Calculated properties

1. tetragonal SrTiO₃(001), SrO-ended, hydroxylated and restructured, bearing OH bridged between two Sr as well as lattice OH, with 6.6 OH nm⁻² replaced by Cl, removal of one surface atom as SrCl2(g), 1.21 nm² supercell: rev-vdW-DF2//r2SCAN+rVV10 (remark: not checked against measurements; a rebuilt layer, which a real surface needn't reach; an upper bound) removal energy (at the easiest site found, with any ligands taken from the surface) 3.57 eV
2. a-InGaZnO₄ surface at a coverage of 6.9 OH/nm², band of the bend of OH bonded to Al and In (the lower in wavenumber of 2 such; one mode per cell) at the reacting site after the step O-AlCl2* + H2O → O-AlCl(OH)* + HCl (earlier: AlCl3 monomer binds at O-H and loses Cl as HCl), 1.2 nm² surface cell: DFT-PBEsol (remark: not checked against measurements; one small patch, and a learned potential made the glass; the product may have lower forms; rough, from few k-points) infrared intensity (per cell, summed over both in-plane directions) 140 km/mol
3. the third intermediate in the aqueous cleavage of the Si-Ge bond of SiF3-Ge(SiH3)3 (a cluster model of SiGe) by OH⁻, 3 further explicit waters, etchant at 1 mol/L, associative path; at this point: with the bond broken and a new group on the center: B3LYP-D4/C-PCM Si-Ge distance (bond to the leaving group) 4.265 Å
4. Nb (Im-3m), Fe on Nb's site at the 1/2⟨111⟩ edge dislocation, Burgers vector 1/2⟨111⟩, line along ⟨112⟩, glide plane (110), one defect per 8.0 Å of line: DFT-PBEsol distance from Fe to its nearest atom (in the bulk) 2.74 Å, Löwdin charge of Fe (in the bulk) 0.34 e
5. Si–O bond cleavage in SiF₃-OTi(OH)₃ (titanium silicate cluster model) by HF in aqueous solution, with 3 extra explicit water molecules and 1 M etchant, via an associative route: r2SCAN-D4/SMD//B3LYP-D4 (remark: this method missed its lab check; includes the metal's uptake of water; the metal may hold too few waters; forms with a further bridge, which can be much lower, were left out) Gibbs energy of the third intermediate relative to the separated reactants (adduct, 25 °C) -12.6 kJ/mol, Gibbs energy of the fourth intermediate relative to the separated reactants (adduct, 25 °C) 0.7 kJ/mol, Gibbs energy of the fifth transition state relative to the separated reactants (Si-O breaks, 25 °C) 6.9 kJ/mol, Gibbs energy of the product complex relative to the separated reactants (25 °C) -13.3 kJ/mol
6. SiHF₂(ads) → SiHF(ads) + F(ads) on Ti₅Si₃(0001) with mixed Si/Ti termination: r2SCAN+rVV10//rev-vdW-DF2 (remark: not checked against measurements; run without spin, with rev-vdW-DF2's change with spin added; the program warned about an electronic state) reaction energy (each species adsorbed separately) -0.82 eV
7. Mo (molybdenum) (Im3̄m, cubic), free-standing (111) slab, 1.18 nm thick,, 13 atomic planes, ordered array of 5.8 F adatoms per nm² on the upper surface: PBEsol on rescaled r2SCAN geometries (remark: not checked against measurements) adsorption energy per F atom (against ½ F2, negative if bound, without zero-point energy) -4.19 eV
8. freestanding Hf₀.₅Zr₀.₅O₂ membrane with (011) faces and 3 cation layers, derived from the antipolar orthorhombic Pbca polymorph, hkl relative to a 10.0 Å × 5.2 Å × 5.1 Å cell, alternating Hf and Zr cation planes, unpassivated: LDA on r2SCAN+rVV10 geometries (remark: not checked against measurements; the film left that phase as it relaxed, and what it became depends on the search) magnitude of the difference between its faces' vacuum levels 0.02 eV
9. β-Si₃N₄(0001) with 6.0 NH₂/nm² and 6.0 NH/nm², band of the symmetric C-H stretch of CH3 bonded to C (one mode per cell) at the reacting site after the step N-H* + Si(nPr)(OMe)3 → N-Si(nPr)(OMe)2* + MeOH, 1.5 nm² surface cell: DFT-PBEsol (remark: the product may have lower forms) mean length of the stretching bonds 1.105 Å
10. interstitial H in amorphous In-Ga-Zn oxide (In:Ga:Zn = 10:1:1), 177-atom sample no. 7: HSE06 + transition-state theory with r2SCAN prefactors (remark: a learned potential made the glass; the activation energy is too high, to judge by measurements) activation energy of the defect's diffusivity (charge +1, 100 to 400 °C) 1.20 eV, log10 of the diffusivity's Arrhenius prefactor in cm²/s (charge +1, 100 to 400 °C) -0.7
11. gas-phase dissociation Cu(nacnac)(SMe2)⁻ (in loosely held pieces) → Cu(SMe2) + nacnac⁻, nacnac: N,N'-dimethyl-2,4-pentanediiminato: ωB97M-V//ωB97X-D3(BJ) (remark: not checked against measurements; the ion is at best metastable; a dipole-bound anion wouldn't show in this basis) dissociation energy at 0 K 1.49 eV
12. amorphous-phase HfOF₂, reaction Hf* + 4 F* + 2 SiH4(g) → Hf vacancy + HfH2F2(g) + 2 SiH3F(g) at a top Hf atom (originally bonded to 6 F), 1.39 nm² supercell: rev-vdW-DF2//r2SCAN+rVV10 (remark: r2SCAN+rVV10 missed its lab check on which materials etch; one site of one small amorphous model) overall reaction energy per atom removed 4.43 eV
13. transition state of the gas-phase abstraction Mo(N(CH3)2)4 + CH3 → Mo(CH3NCH2)(N(CH3)2)3 + CH4, doublet pathway: ωB97X-D3(BJ) magnitude of the imaginary frequency 1270 cm-1, Mo-C distance (additional bond between the two reactants) 2.34 Å, Mo-C Mayer bond order (additional bond between the two reactants) 0.73, total Hirshfeld charge on the first reactant's atoms 0.09 e, net spin population on the first reactant's atoms 1.00
14. amorphous Ga-Zn oxide (Ga:Zn = 1:1), O atom (bonded to 2 Ga and 1 Zn at 1.86 to 1.97 Å), defect-free, quenched sample 8: r2SCAN with semicore states (remark: such values missed their lab check; a learned potential made the glass) quadrupole coupling C_Q of ¹⁷O 5.38 MHz
15. initially clean Ge(100)-p(2×2) with buckled dimers after adsorption of 3.1 S atoms per nm², 1.28 nm² supercell: r2SCAN+rVV10 (remark: a rebuilt layer, which a real surface needn't reach; this method missed its lab check on level shifts) highest occupied level of the slab's upper half (relative to vacuum) -5.82 eV, lowest unoccupied level of the slab's upper half (relative to vacuum) -5.47 eV
16. amorphous indium gallium zinc oxide with an atomic ratio of In:Ga:Zn = 3:2:1, Ga atom (bonded to 5 O; 3.21 Å from the defect) at an O vacancy holding two H (charge +2; as one H on metal and a hydroxyl; the missing O was bonded to 2 In, 1 Ga and 1 Zn; nearest metals Zn at 1.8 Å, Ga at 1.9 Å, In at 2.8 Å, In at 2.8 Å and In at 3.2 Å): DFT-r2SCAN (remark: such values missed their lab check; a learned potential made the glass) quadrupole coupling C_Q of ⁷¹Ga -29.1 MHz, field-gradient asymmetry η 0.61
17. a-SiO₂ with OH coverage of 4.1 nm⁻², O atom (in a molecule with no bond to the surface; bonded to C and Si; one of 2 alike) of intact adsorbed (3-aminopropyl)triethoxysilane, areal coverage of 0.69 per square nanometer: PBEsol ΔSCF on r2SCAN+rVV10 geometries (remark: not checked against measurements; one small patch, and a learned potential made the glass; the surface is metastable, as it has a lower form) core-level O 1s binding-energy shift (relative to O bonded to C and Si in gaseous APTES) 0.36 eV
18. N₂H₄ adsorbate on ruthenium (101̄5) with ethylbenzene preadsorbed at an areal density of 1.8 nm⁻², 1.69 nm² cell, PhEt: ethylbenzene: RPBE//rev-vdW-DF2 (remark: the same calculation in rev-vdW-DF2 missed its lab check on clean surfaces; the clean surface's cell may differ in width) change in adsorption energy from the clean surface (positive if weaker) 0.49 eV
19. V_As near the Al₂O₃/In₀.₅Ga₀.₅As(110) interface, 3.1 Å into the In0.5Ga0.5As from interface 1, the upper (110) face of In0.5Ga0.5As against Al2O3, at a site bonded to 2 Ga + 2 In, Fermi level at the VBM of In0.5Ga0.5As, against grey As: HISS (remark: one site in one model; not converged with the cell's size; not checked against measurements) formation energy (charge +1) 1.70 eV
20. hafnon (hafnium orthosilicate), point defect Ge_Hf, net magnetization 1 μB (q = +1), 0 μB (q = 0): DFT-r2SCAN (remark: one charge would lose its carrier to a band; this method missed its lab check) transition level above valence band (+1/0) -0.05 eV, transition level below conduction band (+1/0) 6.04 eV
21. elementary step Ni(CH₂CHCH₂)₂* → Ni(CH₂CHCH₂)(CH₂CCH₂)* + H* on the Si termination of NiSi₂(111) at 7.8 nm⁻² Cl precoverage, supercell area of 1.15 nm²: harmonic transition-state theory on optB88-vdW//rev-vdW-DF2 (remark: the same calculation in rev-vdW-DF2 missed its lab check on clean surfaces' barriers; the surface itself rearranges; the layer rearranges into a higher form than its reference, and a lower one may exist; may be too fast, as any rise to the separated fragments isn't counted) log10 of the reaction probability per collision from the gas (300 °C, if the layer doesn't block it) -20.2
22. ScF₃(100) at its fivefold site, ligand transfer F* + GaCl3 → Cl* + GaFCl2, which hands Cl to a top Sc atom (originally bonded to 5 F), 1.62 nm² supercell: rev-vdW-DF2//r2SCAN+rVV10 (remark: not checked against measurements) adsorption energy before reaction (negative if bound) -1.65 eV, reaction energy (from the separated reactants to the separated products) 0.47 eV
23. gaseous HfF4(SMe2), name: (dimethyl sulfide)tetrafluorohafnium: binary-encounter-Bethe (BEB) theory on G0W0 levels//ωB97X-D3(BJ) (remark: not checked against measurements) total electron-impact ionization cross section at 100 eV 17.5 Å², total electron-impact ionization cross section at 200 eV 14.9 Å², total electron-impact ionization cross section at 500 eV 9.32 Å², total electron-impact ionization cross section at 1000 eV 5.80 Å²
24. amorphous indium gallium zinc oxide with an atomic ratio of In:Ga:Zn = 2:1:3, metal atom (of those within 4 Å) whose 1s level changes most at an O vacancy (charge +2): HSE06 on r2SCAN geometries (remark: such values missed their lab check, which had only other elements; a learned potential made the glass; some sites include a lasting rearrangement of the glass) size of the quadrupole coupling C_Q of ¹¹⁵In (mean over 13 sites where that is In) 331 MHz, size of the quadrupole coupling C_Q of ¹¹⁵In (lowest of 13 sites where that is In) 126 MHz, size of the quadrupole coupling C_Q of ¹¹⁵In (highest of 13 sites where that is In) 678 MHz, scatter (1σ) of the size of the quadrupole coupling C_Q of ¹¹⁵In (over 13 sites where that is In) 147 MHz, size of the quadrupole coupling C_Q of ¹¹⁵In (mean over the 3 sites where it's bonded to 4 O) 358 MHz, size of the quadrupole coupling C_Q of ¹¹⁵In (mean over the 8 sites where it's bonded to 5 O) 303 MHz
25. amorphous ternary oxide containing indium and zinc in a mole ratio of 1 to 3, In atom (with a share of the trapped electrons; neighbours O at 2.12, 2.17, 2.25 and 2.30 Å; nearest metal In at 2.85 Å; 4.11 Å from the defect) at interstitial H (charge -1; as a hydroxyl; nearest metals Zn at 2.5 Å, In at 2.5 Å, Zn at 2.6 Å, In at 2.7 Å and Zn at 2.7 Å): LAK ΔSCF on r2SCAN geometries (remark: not checked against measurements; a learned potential made the glass; it may ionize in a larger cell; metals trap two of the electrons, and in HSE06 such forms are almost never as stable as charge +1; without the cell's charged background, about 0.2 eV higher per unit of positive charge) core-level In 3d binding-energy shift (relative to its element's mean in the defect-free film) -0.68 eV
26. cubic SrTiO3 (Pm-3m) with Ce on 3.7% of the Ti sites (6.2×10²⁰ cm⁻³), periodic array of neutral dopants, at the undoped r2SCAN lattice: DFT-r2SCAN (remark: not checked against measurements; forms that distort the whole host were lower) mean linear lattice strain if the cell were freed 0.497 %, linear lattice strain per dopant density 7.99 Å³, calculated change in the band gap from the dopants' lattice strain alone -0.033 eV
27. Dy₂O₃ (dysprosium(III) oxide) (Ia3̄, cubic), point defect Crᵢ: r2SCAN with HSE06 band edges (remark: a lower state may be missing; a further charge may be stable; a charge may not be stable; the carriers may be the host's own) highest stable charge 5 e
28. amorphous GeS2, reaction S-S + HBr → S-Br + H-S of one molecule with one S-S bond, at one 2.06 Å bond picked as typical, with the attacked S bonded to 2 S, and the leaving S to 1 S and 1 Ge at an angle of 96° to the bond: r2SCAN+rVV10 (remark: this method missed its lab check on reaction energies; a learned potential made the glass) reaction energy (from the free gas and the empty glass, negative if favourable) 0.72 eV
29. the gas-phase oxidative addition Ni(CO)3 + PH3 → NiH(PH2)(CO)3: transition-state theory with Eckart tunneling on ωB97M-V//ωB97X-D3(BJ) (remark: this method missed its lab check on rates; a far lower saddle may exist; may be far slower at low pressure) log10 of the reaction probability per collision (100 °C, high-pressure limit) -20.9, log10 of the reaction probability per collision (200 °C, high-pressure limit) -17.3, log10 of the reaction probability per collision (300 °C, high-pressure limit) -14.9, log10 of the reaction probability per collision (400 °C, high-pressure limit) -13.3
30. Si2N2O (Cmc21), Bi on Si's site, charge -2, spin 1/2, about C1 symmetry, nucleus: N with 2 Si at 1.64 Å, 2.65 Å from the atom with the most spin: PBEsol on HSE06 geometries (remark: this charge is never the stable one; the sign means little, as η is near 1) quadrupole coupling eQVzz/h of ¹⁴N -1.07 MHz
31. 4H-SiC(0001) with 1 ML of H atop the surface Si atoms, band of the antisymmetric deformation of CH3 bonded to N (mixed with the umbrella of CH3 bonded to N; 12 modes per cell) at the reacting site after the step Si-H* + Hf(NMe2)4 → Si-Hf(NMe2)3* + HNMe2, 1.0 nm² surface cell: rev-vdW-DF2 (remark: the product may have lower forms) harmonic wavenumber (intensity-weighted mean) 1432 cm-1
32. amorphous HfO2 on monolayer MoS2, O atom (bonded to 1 H at 0.97 Å and 2 Hf at 2.10 to 2.19 Å; bonded to the added H; 1.0 Å into the amorphous HfO2 from the interface) at Cl on S's site with added H (charge +2; 0.6 Å into the monolayer MoS2 from the interface) in a stack: HSE06 ΔSCF on HSE06+D3(BJ) geometries (remark: atoms' shifts narrowly missed their lab check; one small model of the interface) core-level O 1s binding-energy shift (relative to the mean line inside the amorphous HfO2 without the defect) 1.69 eV